optB88-vdW on rev-vdW-DF2 geometries predicts that an ordered monolayer of the phosphonic acid C6H6F9O3P (R-PO(OH)2 → RPO3H* + H*, R = 1H,1H,2H,2H-perfluorohexyl, H* on a surface anion) on adsorbate-free rutile-type TiO₂(110) (molecular coverage 3.49 nm⁻², 2 per periodic cell) (remark: not checked against measurements; sensitive to the slab's thickness; protons moved, so the layer isn't quite the equation's product) has a reaction energy per molecule relative to the uncoated surface and gas-phase molecules (negative = favorable) of -3.01 eV.

r2SCAN+rVV10 on rev-vdW-DF2 geometries predicts that an ordered monolayer of the amine C8H19N (R-NH2 → RNH2*, R = octyl) on unmodified iridium (111) (molecular coverage 5.24 nm⁻², 1 per periodic cell) (remark: not checked against measurements; a thicker slab probably binds a little more strongly) has a reaction energy per molecule relative to the uncoated surface and gas-phase molecules (negative = favorable) of -1.66 eV.